Calculated properties

[LAK on r2SCAN geometries] a-InGaZnO4 at a low density of 4.75 g/cm³, Ga atom (bonded to 4 O; 3.19 Å from the defect) at an O vacancy holding one H (charge -1; as H on metal; the missing O was bonded to 2 In and 1 Zn; nearest metals Zn at 1.8 Å, In at 2.3 Å, In at 2.3 Å, Ga at 3.2 Å and Ga at 3.7 Å) (remark: such values missed their lab check; a learned potential made the glass; metals trap two of the electrons, and in HSE06 such forms are almost never as stable as charge +1): quadrupole coupling C_Q of ⁷¹Ga = -17.3 MHz
[r2SCAN with semicore states] amorphous Ga2O3, Ga atom (bonded to 4 O at 1.84 to 1.90 Å) (the lower in coupling of 2 such), defect-free, quenched sample 4 (remark: such values missed their lab check; a learned potential made the glass): quadrupole coupling C_Q of ⁷¹Ga = 13.3 MHz
[DFT-r2SCAN] In-Ga-Zn oxide (amorphous, 1:3:2 metal atomic ratio), Ga atom (neighbours O at 1.87, 1.89 and 1.90 Å; H at 1.56 Å; nearest metal Ga at 2.93 Å; 1.56 Å from the defect) at an O vacancy holding two H (charge +2; as one H on metal and a hydroxyl; the missing O was bonded to 1 In, 1 Ga and 2 Zn; nearest metals Ga at 1.7 Å, Zn at 2.1 Å, Zn at 2.3 Å, In at 2.8 Å and Ga at 3.5 Å) (remark: such values missed their lab check; a learned potential made the glass): quadrupole coupling C_Q of ⁷¹Ga = 19.5 MHz, field-gradient asymmetry η = 0.79
[DFT-r2SCAN] In-Ga-Zn oxide (amorphous, 1:2:1 metal atomic ratio), Ga atom (bonded to 4 O; 3.96 Å from the defect) at an O vacancy (charge 0; the missing O was bonded to 1 In, 1 Ga and 1 Zn; nearest metals Ga at 1.6 Å, Zn at 1.8 Å, In at 2.0 Å, Zn at 3.4 Å and Ga at 3.5 Å) (remark: such values missed their lab check; a learned potential made the glass): quadrupole coupling C_Q of ⁷¹Ga = -11.1 MHz, field-gradient asymmetry η = 0.16
[HSE06 on r2SCAN geometries] In-Ga-Zn oxide (amorphous, 1:4:1 metal atomic ratio), Ga atom (bonded to 4 O; 3.35 Å from the defect) at an O vacancy holding two H (charge +2; as one H on metal and a hydroxyl; the missing O was bonded to 1 In and 2 Ga; nearest metals Ga at 1.6 Å, Ga at 2.0 Å, In at 2.6 Å, Ga at 3.2 Å and Ga at 3.3 Å) (remark: such values missed their lab check; a learned potential made the glass): quadrupole coupling C_Q of ⁷¹Ga = -7.6 MHz
[DFT-r2SCAN] In-Ga-Zn oxide (amorphous, 2:3:1 metal atomic ratio), Ga atom (bonded to 4 O; 3.21 Å from the defect) at interstitial H (charge -1; as a hydroxyl; nearest metals Ga at 2.5 Å, Ga at 2.7 Å, In at 2.8 Å, In at 3.0 Å and Ga at 3.2 Å) (remark: such values missed their lab check; a learned potential made the glass; it may ionize in a larger cell; metals trap two of the electrons, and in HSE06 such forms are almost never as stable as charge +1; the sign means little, as η is near 1): quadrupole coupling C_Q of ⁷¹Ga = -16.9 MHz, field-gradient asymmetry η = 0.99
[HSE06 on r2SCAN geometries] In-Ga-Zn oxide (amorphous, 2:2:1 metal atomic ratio), Ga atom (bonded to 4 O; 2.34 Å from the defect) at interstitial H (charge -1; as a hydroxyl; nearest metals Ga at 2.3 Å, In at 2.7 Å, Ga at 2.9 Å, In at 2.9 Å and Ga at 2.9 Å) (remark: such values missed their lab check; a learned potential made the glass; metals trap two of the electrons, and in HSE06 such forms are almost never as stable as charge +1): quadrupole coupling C_Q of ⁷¹Ga = 15.8 MHz